According to DFT-HSE06, a Rh atom occupying an Au lattice site in A15 Nb3Au (1/8 substitution) has a DOS within ~0.4 eV of E_F of 0.934 states/eV per atom. According to HSE03, the (010) surface of Ga2AlAsTe3 in Cm (8.2 Å film) has an ionization energy of 5.66 eV. According to DFT-PBEsol, a neutral In monovacancy in AuIn2Sn2Sb in R-3m (24-atom host supercell) (remark: doubtful) has a DOS within ~0.4 eV of E_F of 0.490 states/eV per atom. At the DFT-HSE06 level, the (100) surface of BeGeN2 in Pna21 (12.9 Å film) shows an E_vac − E_CBM of 3.49 eV. At the r2SCAN+SOC level, Sc3SeS2 in Immm shows a volume of 18.6 Å³/atom. At the DFT-r2SCAN level, Ag substituting for Zr in Co2ZrSi2 in I4/mmm (1 in 5) shows a DOS within ~0.4 eV of E_F of 0.468 states/eV per atom. At the HISS level, the (001) surface plane of gamma-manganese dioxide in C2/m (19.6 Å thick film) (remark: not the ground state) shows a maximum site-projected spin moment of 2.799 μB. According to DFT-HSE06, a Hg atom occupying an Ag lattice site in AgH3NBr in P2_1/m (1/8 substitution) has a substitution energy E_sub of 1.07 eV.